Computed values

r²SCAN run on PbPt7 in Fm-3m, biaxial ε_∥ = +2%, (110) plane finished: cell volume per atom = 16.5 Å^3/atom